formula, space group, case, expt., method, remark, result
Ba3Ta2CrO9, P-3m1, "[0001] axis strained by +2%, remaining dimensions unchanged", -, r2SCAN-L, -, magnetic moment per atom 0.13 μB per atom
HfTiMoPd, P4mm, "(001) in-plane biaxial strain of +3.6%, no out-of-plane cell relaxation", -, HSE06, -, density of electronic states g(E) within roughly 0.2 eV on either side of the Fermi level 0.497 states/eV per atom; average electron speed at the Fermi level 5.539 10⁵ m/s
Ba2OsP2, I4/mmm, P = 4 GPa, -, PBEsol, -, maximum atom-resolved spin moment 0.251 Bohr magnetons
Cu2ZnCl4, I-42m, -, -, HSE06, -, ΔHf -0.92 eV per atom
CuAl2PSe2, I-4m2, -, -, HSE12, -, calculated Eg^dir 2.445 eV
W3Mo3Pt2, P-4m2, "(001) in-plane biaxial strain of +2.4%, no out-of-plane cell relaxation", -, PBEsol, -, calculated band gap 0.00 eV
Sc4CuAuAg6, I4mm, -, -, vdW-DF3-opt1, -, density of electronic states g(E) within roughly 0.4 eV on either side of the Fermi level 0.383 states/eV per atom
C5H8Cl8V2O5, P21/c, -, -, r2SCAN+D3(BJ)-ATM, -, calculated Eg^dir 1.255 eV
Chevrel-phase Mo3Te4, -, +0.8% isotropic strain within the (11-20) plane, "unstrained Mo3Te4 (hR15, R-3): band gap = 0 eV (a metal, no gap)", LDA, -, calculated band gap 0.00 eV
Pt2MoS4Se2, P-6m2, -, -, r2SCAN+rVV10, -, ΔHf -0.15 eV per atom
La4AgO7, C2/m, -, -, r2SCAN, -, ΔHf -3.18 eV per atom
C8H18N2Te4, C2/m, -, -, CHGNet 0.3.0+D3(BJ) (machine-learned potential), doubtful: it relaxed to a cell whose proportions differ from the given one's by over 8%, V/N 11.7 Å³/atom
TiAu4, Pnma, -0.75% biaxial strain in the (001) plane, -, MACE-MPA-0 (machine-learned potential), -, total energy per atom referenced to zero strain 1.266 meV/atom; mean biaxial stress (tension positive) -1.544 GPa
Ba4TeSI2, P2/m, -, -, HSE06, -, calculated band gap 0.00 eV
Au8Li, I4/mmm, -, -, HISS, -, calculated band gap 0.00 eV
YGeTaO6, P312, -, -, N12, -, Debye temperature derived from elastic moduli 495.7 K